Simulation summary

Task: estimate the RPBE//rev-vdW-DF2 result for MoO2F2* + Al* → MoO2F* + AlF* on Mo(110).
Answer: E_act vs. separately adsorbed reactants 0.15 eV